First-principles data

[r2SCAN meta-GGA] amorphous InGaZnO4, Zn atom (bonded to 5 O; 3.94 Å from the defect) at an O vacancy (charge 0; the missing O was bonded to 3 In and 1 Ga; nearest metals In at 1.8 Å, In at 2.0 Å, In at 2.2 Å, Ga at 2.4 Å and Ga at 3.3 Å) (remark: not checked against measurements; a learned potential made the glass; with the core hole its sign may differ): initial-state Zn 1s core-level binding energy shift relative to the Zn average in the defect-free film = -0.41 eV, Zn 1s binding energy shift in the initial-state approximation, relative to the same atom without the defect = 0.04 eV